DFT results

| Formula | Space group | System | Functional | Result | measured |
|---|---|---|---|---|---|
| Pb$_{2}$MgTeO$_{6}$ | R3 | - | r²SCAN | ρ 8.57 g/cm^3; formation energy with respect to competing phases 2 meV atom⁻¹; cohesive energy (E$_{coh}$) 4.28 eV per atom | - |
| NiTe$_{3}$ | R-3c | - | r2SCAN+rVV10 | ρ 7.76 g/cm^3; formation energy with respect to competing phases 101 meV atom⁻¹; cohesive energy (E$_{coh}$) 3.19 eV per atom; electronic DOS g(E$_{F}$) 0.43 per eV per atom | - |
| La$_{2}$MgSi$_{2}$ | P4/mbm | - | GGA-PBE | ρ 4.70 g/cm^3; formation energy with respect to competing phases -61 meV atom⁻¹; cohesive energy (E$_{coh}$) 4.48 eV per atom; electronic DOS g(E$_{F}$) 0.43 per eV per atom | - |
| EuPb$_{3}$ | Pm-3m | - | GGA-PBE | ρ 10.46 g/cm^3; formation energy with respect to competing phases -83 meV atom⁻¹; cohesive energy (E$_{coh}$) 3.10 eV per atom; electronic DOS g(E$_{F}$) 0.31 per eV per atom | - |
| H7P3O5Cl2 | P1 | - | r2SCAN+D4 | ρ 1.75 g/cm^3; formation energy with respect to competing phases 86 meV atom⁻¹ | - |
| CsCoFeO$_{4}$ | I-4 | - | r²SCAN | ρ 3.76 g/cm^3; formation energy with respect to competing phases 28 meV atom⁻¹; cohesive energy (E$_{coh}$) 4.58 eV per atom | - |
| NdAgTe$_{2}$ | P-3m1 | - | HSEsol | ρ 7.21 g/cm^3; formation energy with respect to competing phases 45 meV atom⁻¹ | - |
| Tl$_{3}$ScF$_{6}$ | C2/c | spin-restricted | r²SCAN | ρ 6.84 g/cm^3; cohesive energy (E$_{coh}$) 4.43 eV per atom | - |
| FeSbO$_{4}$ | Pnc2 | - | r2SCAN+U | ρ 6.13 g/cm^3; formation energy with respect to competing phases 10 meV atom⁻¹ | FeSbO4 (rutile, P42/mnm): density 6 g/cm³ (powder) |
| Ba$_{2}$ZnF$_{6}$ | I4/mmm | - | r²SCAN | ρ 5.56 g/cm^3; formation energy with respect to competing phases 4 meV atom⁻¹; cohesive energy (E$_{coh}$) 4.87 eV per atom | - |
| PdSeS | Pc | - | vdW-DF3-opt2 | ρ 5.91 g/cm^3; formation energy with respect to competing phases 39 meV atom⁻¹ | - |
| La$_{2}$IrIn | Fm-3m | - | GGA-PBE | ρ 9.03 g/cm^3; formation energy with respect to competing phases 214 meV atom⁻¹; cohesive energy (E$_{coh}$) 4.94 eV per atom; electronic DOS g(E$_{F}$) 0.71 per eV per atom | - |
| zinc-blende ZnS | F-43m | - | GGA-PBE | ρ 4.01 g/cm^3; formation energy with respect to competing phases -543 meV atom⁻¹; cohesive energy (E$_{coh}$) 2.91 eV per atom | density 4.079 g/cm³ (sphalerite), cohesive energy 609 kJ/mol (zinc blende) |
| NaBaBi | P-62m | - | r2SCAN+rVV10 | ρ 5.61 g/cm^3; formation energy with respect to competing phases -80 meV atom⁻¹; cohesive energy (E$_{coh}$) 2.94 eV per atom | - |
| CaH(NH2) | Pmmn | - | r²SCAN | ρ 1.50 g/cm^3; formation energy with respect to competing phases 55 meV atom⁻¹; cohesive energy (E$_{coh}$) 3.40 eV per atom | - |
| Ag2CO3 | P21/m | - | r²SCAN | ρ 6.10 g/cm^3; formation energy with respect to competing phases -84 meV atom⁻¹; cohesive energy (E$_{coh}$) 4.50 eV per atom | density 6077 kg/m³, or 6.077 g/cm³ (298 K) |
| CLYC (Cs$_{2}$LiYCl$_{6}$) | - | - | r²SCAN | ρ 3.30 g/cm^3; formation energy with respect to competing phases -19 meV atom⁻¹; cohesive energy (E$_{coh}$) 3.95 eV per atom | density 3.31 g/cm³ |
| antiperovskite Co$_{3}$SnN | - | - | r²SCAN | ρ 9.03 g/cm^3; formation energy with respect to competing phases 115 meV atom⁻¹; cohesive energy (E$_{coh}$) 4.33 eV per atom; electronic DOS g(E$_{F}$) 0.56 per eV per atom | - |
| KAlTiO4 | I-4 | - | r²SCAN | ρ 2.43 g/cm^3; formation energy with respect to competing phases 44 meV atom⁻¹; cohesive energy (E$_{coh}$) 5.94 eV per atom | - |
| KCuS | Pnma | - | GGA-PBE | ρ 2.35 g/cm^3; formation energy with respect to competing phases 11 meV atom⁻¹; cohesive energy (E$_{coh}$) 3.25 eV per atom | - |
| Na$_{2}$HgF$_{6}$ | Fm-3m | - | r²SCAN | ρ 4.60 g/cm^3; cohesive energy (E$_{coh}$) 2.65 eV per atom | - |
| clinoenstatite-type MgGeO$_{3}$ | - | - | GGA-PBE | ρ 4.25 g/cm^3; formation energy with respect to competing phases -24 meV atom⁻¹; cohesive energy (E$_{coh}$) 5.04 eV per atom | MgGeO3 (ilmenite, R-3): density 4.97 g/cm³ |
| CuZnGa$_{4}$S$_{8}$ | P1 | - | r²SCAN | ρ 3.79 g/cm^3; formation energy with respect to competing phases 44 meV atom⁻¹; cohesive energy (E$_{coh}$) 3.63 eV per atom | - |
| ReIr | P4/mmm | - | r²SCAN | ρ 21.89 g/cm^3; cohesive energy (E$_{coh}$) 7.49 eV per atom; electronic DOS g(E$_{F}$) 0.904 per eV per atom | - |